DFT results

Task: estimate the LDA result for Sn2GeTe6 (space group P-3m1).
Answer: ΔE_f -0.1 eV atom⁻¹

Task: estimate the PBE0 result for monoclinic BiSbSe₃ (space group P2₁/m).
Answer: calculated direct band gap 1.459 eV

Q: What does HSE06 give for orthorhombic Fe₄Pt₃Ni (space group Pmmm)?
A: The longitudinal wave speed c_L in a polycrystal is 4.441 km/s, the transverse acoustic velocity v_T in polycrystalline form is 2.143 km/s and the Debye temperature from elastic constants is 299.7 K.

Q: What does rMS-RPBEl give for rhombohedral Pt₃Ni₅ (space group R3m) (no spin) (remark: doubtful: it includes the strain energy of another functional's geometry)?
A: The energy with respect to the ferromagnetically initialized state is 134.2 meV per Ni atom.

Task: estimate the r2SCAN+D3(BJ)-ATM result for C4H9NO4Se (space group Pc) (at 1.5 GPa).
Answer: mean atomic volume 9 Å³/atom

Q: What does r²SCAN give for tetragonal ordered ZrNbTa₂Si₀.₅Ge₁.₅ (space group I4mm) (+0.8% uniaxial strain along [001])?
A: The average transverse strain is -0.165 %.

Q: What does r²SCAN give for rhombohedral ordered Mg₀.₄Zn₀.₆S₀.₂Se₀.₈ (space group R3m) (-3% biaxial strain in the (10-10) plane)?
A: The harmonic mean of the directional hole effective masses is 0.440 m₀, the ΔE vs. the undeformed cell is 14.46 meV atom⁻¹ and the mean biaxial stress (tension positive) is -3.270 GPa.

Task: estimate the PBEsol result for Hf5C4S (space group R-3m).
Answer: density of states N(E) averaged over approximately E_F ± 0.2 eV 0.419 states/eV per atom